Computed values

With r²SCAN+rVV10, we obtain for orthorhombic niobium ruthenium iridium oxide (NbRu2IrO8) [Cmm2] a computed band gap of 0.00 eV.
Calculations on trigonal In4Ga4S3Se5 [P3m1] with DFT (LDA) yield a volume of 24.8 Å³ per atom.
With DFT-PBE, we obtain for tetragonal intermetallic TaRuCoPt [P4mm] (remark: doubtful) a largest spin moment on one atom of 0.153 μB and a resistivity times mean free path, ρλ (along c) of 11.74 10⁻¹⁶ Ω m².
Calculations on 2H-gallium phosphide (under uniaxial strain of -1.2% in the [11-20] direction) with rVV10 yield an energy relative to the unstrained cell of 1.293 meV/atom and a uniaxial stress, positive in tension of -1.623 GPa.
With MS2, we obtain for Ge3Si3N8 [C2] a computed band gap of 3.14 eV.
With HSE06@PBE, we obtain for orthorhombic lead zirconium tin oxide (Pb3ZrSn2O9) [Pmm2] (under biaxial strain of +1% in the (001) plane, other dimensions fixed) a computed band gap of 2.93 eV.
With DFT-r2SCAN, we obtain for monoclinic Ge2Sb2S5 [Cm] (under biaxial strain of +2% in the (001) plane, other dimensions fixed) a mean distance to the nearest neighbour of 2.449 Å, a shortest distance from S to its first shell of neighbours of 2.333 Å and a longest distance from S to its first shell of neighbours of 3.440 Å.
Calculations on LiCNi3 [Pm-3m] with r²SCAN+rVV10 yield a net moment of 0.18 μB per atom.
With MACE-MPA-0 (machine-learned potential), we obtain for rhombohedral intermetallic WCu5 [R-3c] a lowest optical phonon at the zone centre (negative if imaginary) of 58.44 cm⁻¹.
Calculations on tetragonal intermetallic KNaInHg [P4/nmm] with PET-OMat-S (machine-learned potential) yield an energy of formation of -0.11 eV per atom.
Measurements on HgGa2S4 (I-4) find a refractive index of 2.71 (at 514.5 nm, along c, 298 K). With DFT-PBEsol, we obtain for defect chalcopyrite mercury thiogallate a lowest optical phonon at the zone centre (negative if imaginary) of 59.32 cm⁻¹, a mean electronic relative permittivity of 6.908 and a long-wavelength refractive index (mean over directions) of 2.628.
Calculations on Co4HfZrSi4 [P4/mmm] (+3.6% uniaxial strain along [110], other dimensions held) with DFT-PBEsol yield a density of states within about 0.2 eV of the Fermi level of 0.625 states/eV per atom, an energy relative to the unstrained cell of 17.59 meV/atom and a uniaxial stress, positive in tension of 11.24 GPa.
Calculations on AgCu2Ge [Pm] with DFT-PBE yield a computed band gap of 0.00 eV.
With DFT (LDA), we obtain for monoclinic zirconium titanium nickel silicide (Zr2TiNiSi4) [Pm] (remark: doubtful: it includes the strain energy of another functional's geometry) an energy of formation of -0.64 eV per atom.
Calculations on tetragonal Mg2SnSiAs4 [I-4] with rev-vdW-DF2 yield a hole mass (harmonic mean over directions) of 0.182 m_e.
With DFT-r2SCAN, we obtain for moncheite (platinum ditelluride) (remark: doubtful) a mean Fermi velocity of 5.897 10⁵ m/s.